Simulation summary

Task: estimate the HSE06+D3(BJ) result for ordered In₀.₅Ga₀.₅Se in Pmm2, #25.
Answer: calculated largest gap near E_F 1.416 eV and calculated HOMO-LUMO energy gap ΔE_HL 1.416 eV

Task: estimate the HSE06 hybrid DFT result for Al1 Ga1 In1 N3 in Cc, #9.
Answer: calculated band gap 2.47 eV